Al3Zr (I4/mmm), free-standing 2.8 nm thick (001) film, D023 structure, 19 atomic layers, both faces Al-terminated and cut 2.14 Å above the next Al/Zr layer, 300 K, current along [010] / r²SCAN (remark: not checked against measurements) / ballistic conductance per width 16.6 G₀/nm / ballistic conductance per cross-sectional area 0.459 ×10¹⁵ S/m² / ratio to the bulk's ballistic conductance per area 1.06 / ratio to the bulk's conductivity (at the same constant relaxation time) 0.959
pristine Ru(0001), C atom (bonded to H, 2 C and Hf; one of 6 alike) of intact adsorbed HfCp2Me2, coverage 0.99 per nm² / RPBE ΔSCF on r²SCAN+rVV10 geometries (remark: its lab check passed, but had no case like this; partly dissociated, with a bond stretched by over 18%) / core-level C 1s binding energy (from the Fermi level, calibrated to one measured line) 284.50 eV
GeS<sub>2</sub> in the amorphous state, one Ne atom, at one cell's bottleneck, centred 2.5 Å from the nearest atom of the undisturbed glass, closest contact Ne to S 2.80 Å, at the transition state / r²SCAN+rVV10 (remark: a learned potential made the glass; the top is approximate, as no saddle converged) / harmonic wavenumber of the guest with the glass held still (highest mode) 200 cm-1 / harmonic wavenumber of the guest with the glass held still (2nd highest mode) 150 cm-1
GeSe<sub>2</sub> in the amorphous state, one CO2 molecule, at one cell's lowest site, centred 2.96 Å from the nearest atom of the undisturbed glass, closest contact O to Se 3.05 Å, at rest / r²SCAN+rVV10 (remark: a learned potential made the glass) / harmonic wavenumber of the guest with the glass held still (highest mode) 2390 cm-1 / harmonic wavenumber of the guest with the glass held still (2nd highest mode) 1350 cm-1 / harmonic wavenumber of the guest with the glass held still (3rd highest mode) 610 cm-1 / harmonic wavenumber of the guest with the glass held still (4th highest mode) 590 cm-1 / harmonic wavenumber of the guest with the glass held still (5th highest mode) 160 cm-1 / harmonic wavenumber of the guest with the glass held still (6th highest mode) 120 cm-1
non-polar orthorhombic (Pbcn) HfO2 with Sr on 6.25% of the cation sites and Ta on 12.5% of the cation sites, stress-free, one quasi-random Hf26Ta4Sr2O64 cell / PBEsol (remark: not checked against measurements) / energy relative to the polar Pca21 phase 24.0 meV per formula unit
amorphous Ta<sub>2</sub>O<sub>5</sub> bearing 4.7 OH groups per square nanometer, C atom (in C3H8AlO2; bonded to H, O and 2 C) of the adsorbed product of the step O-AlMe(OiPr)* + H2O → O-Al(OH)(OiPr)* + CH4 (earlier: AlMe2(OiPr) monomer binds at O-H and loses Me as CH4), coverage 0.79 per nm² / HSE06 ΔSCF on r²SCAN+rVV10 geometries (remark: not checked against measurements; one small patch, and a learned potential made the glass; the surface is metastable, as it has a lower form; the product may have lower forms) / core-level C 1s binding-energy shift (relative to C bonded to H, O and 2 C in gaseous AlMe2(OiPr)) -1.12 eV
hydroxyl-terminated beta-Ga<sub>2</sub>O<sub>3</sub> (010) surface carrying 5.8 OH/nm² at terminal sites and 5.8 OH/nm² at bridging sites, Ga atom (in C2H6GaO; bonded to O and C, and to 2 O of the surface) of the adsorbed product of the step O-GaEt2* + H2O → O-GaEt(OH)* + C2H6 (earlier: GaEt3 binds at O-H and loses Et as C2H6), coverage 0.73 per nm² / HSE06 ΔSCF on r²SCAN+rVV10 geometries (remark: not checked against measurements; the product may have lower forms) / core-level Ga 2p3/2 binding-energy shift (relative to Ga bonded to 3 C in gaseous GaEt3) 0.19 eV
w-ZnO:Cd with Cd at 8.33% of cation sites, (0001) film at +1% biaxial strain, one quasi-random Zn44Cd4O48 cell / r²SCAN+rVV10 / mean Bader charge of Zn 1.29 e / mean Bader charge of Cd 1.21 e / mean Bader charge of O -1.28 e
pristine Co(0001), C atom (bonded to 2 H and 2 C; one of 2 alike) of intact adsorbed BuOH, coverage 1.19 per nm² / r²SCAN ΔSCF on r²SCAN+rVV10 geometries (remark: not checked against measurements) / initial-state part of the C 1s shift (relative to C bonded to 2 H and 2 C in gaseous BuOH, a mean over 2 such atoms, after adding the adsorbate-free surface's work function) 1.46 eV
additional N atom in a-W<sub>36</sub>Si<sub>14</sub>N<sub>50</sub>, mean over cells / r²SCAN on a learned potential's geometries (remark: a learned potential made the glass; too high, as those sites weren't relaxed in DFT) / median energy of its other sites above the most stable 3.99 eV
3C-gallium monophosphide, oxygen at the phosphorus position (OP), charge -1, Cs symmetry, local vibrational mode: the only one / r²SCAN / isotope shift of the harmonic wavenumber (¹⁸O in place of ¹⁶O at the defect's O) -27.6 cm-1
amorphous 1:2:1 indium-gallium-zinc oxide, O atom (bonded to 1 In, 2 Ga and 1 Zn at 1.89 to 2.16 Å), defect-free, quenched sample 6 / HSE06 on r²SCAN geometries (remark: such values missed their lab check; a learned potential made the glass) / quadrupole coupling C_Q of ¹⁷O -2.82 MHz